Simulation summary

At the r²SCAN level, CuInGeS4 in I-4, #82 shows a clamped-ion dielectric permittivity ε(∞) of 6.66, an ionic permittivity of 2.78, an index of refraction (n) of 2.58, a birefringence Δn of 0.019, a reflectance in the transparent region below the gap of 0.195 and an electronic polarizability α_e of 24.5 Å³ per formula unit.
According to r²SCAN, aluminogermanate sodalite Na4Al3Ge3O12Br has a highest longitudinal piezoelectric constant e of 0.26 C/m², a maximum longitudinal piezoelectric strain constant of 4.2 pC/N, a max. shear d coefficient of 7.3 pC/N, a hydrostatic piezoelectric strain coefficient (magnitude) of 0.0 pC/N, a max. longitudinal piezo voltage constant g of 89.7 mV m/N and a highest thickness coupling coefficient k_t² of 1.5 %.
At the r²SCAN level, ZnRhF7 in Imma shows a F_vib(50 K) of 54 meV per atom, a F_vib(100 K) of 51 meV per atom, a F_vib(200 K) of 37 meV per atom, a F_vib(298 K) of 14 meV per atom, a F_vib(600 K) of -93 meV per atom and a F_vib(1000 K) of -293 meV per atom.
According to r²SCAN, Pr3Ni4Ge4 in Immm, #71 has a λ_e-ph of 0.55, a Σλ_ν/λ for the three lowest phonon branches (ν = 1–3) of 23 %, a superconducting critical temperature T_c in the absence of 4f moments of 1.5 K, a T_c (anisotropic gap, no 4f moments) of 1.6 K, a McMillan T_c neglecting 4f magnetic moments of 1.6 K and an Allen–Dynes T_c neglecting 4f magnetic moments of 1.7 K.